Simulation summary

We ran r2SCAN meta-GGA on interstitial molecular O₂ in amorphous InGaZnO₄ quenched at 3 K/ps (void-adjacent site where it sits as triplet O₂ in charge state 0, neither O bonded to a metal) (remark: a learned potential made the glass; not checked against measurements, and a related check on crystals missed; one site in one model) and found that its defect correlation energy U_eff is -0.25 eV.